Calculated properties

crystal	space group	case	method	remark	result
C₄H₈N₃O₄P	P1	-	DFT-LDA	doubtful: it includes the strain energy of another functional's geometry	ΔEf -0.87 eV atom⁻¹
FePt₃B₄	Pmm2	with the lattice vectors of FeNi₃B₄	PBEsol+DMFT	-	highest long-lived on-site d-electron moment in the paramagnetic (PM) phase 0.289 Bohr magnetons; maximum instantaneous local moment of a d shell 1.621 Bohr magnetons; quasiparticle mass enhancement factor m*/mb 1.265
K₂Li₄Ac₂BiSb₃	Cm	-	DFT (r2SCAN)	-	volume per atom 30.9 Å3/atom
Y₂Zn₂Tl	P4/mbm	-	PET-OMAD-S (machine-learned potential)	-	volume per atom 22.1 Å3/atom